{"compound": "orthorhombic Li2AgBr3", "space_group": "Imm2, #44", "method": "HSE06", "theoretical minimum vertical gap between the valence and conduction bands [eV]": 4.19, "theoretical fundamental gap including spin–orbit effects [eV]": 4.15}
{"compound": "hexagonal Ba2Mg6Ga3", "space_group": "P-62m, #189", "method": "r2SCAN", "magnitude of C_Q(Ga) [MHz]": 10.8, "highest NQR transition frequency for Ga [MHz]": 5.39}